First-principles data

Calculations on orthorhombic GeS (Pnma, no. 62) (biaxial ε∥ = +3.6%, (100) plane) with r²SCAN+rVV10 (remark: without LO-TO splitting) yield a highest-frequency Γ mode without LO–TO splitting of 343 1/cm.
With PET-MAD-S 1.6 (machine-learned potential), we obtain for hexagonal magnesium telluride (MgTe) (P6_3mc, no. 186) (remark: without LO-TO splitting) a highest-frequency Γ mode without LO–TO splitting of 292 1/cm.